{"formula": "Mg3SSe2", "sg": "#71", "xc": "HISS", "calculated direct band gap [eV]": 3.415}
{"formula": "Mg2Sc2Ir4B", "sg": "#139", "case": "(1 0 1) facet, 18.7 Å film", "xc": "HSE12s", "remark": "doubtful: it includes the strain energy of another functional's geometry", "surface formation energy [J m-2]": 1.71}
{"formula": "CaCo4As2", "sg": "#136", "case": "(0 0 1) facet, 9.0 Å film", "xc": "HSE", "density of states within about 0.2 eV of the Fermi energy [states/eV per atom]": 0.067, "degree of spin polarisation around EF [%]": 98.38}
{"formula": "InGaSeTe", "sg": "#160", "case": "V_In^0 (next to 1 Ga and 3 Te), 32-atom cell", "xc": "vdW-DF-C09", "remark": "doubtful: the moment doesn't fit the electron count, so bands are partly filled on this k-mesh", "total spin magnetic moment of the cell [μB]": 0.629, "max. atomic spin moment ms [μB]": 0.175}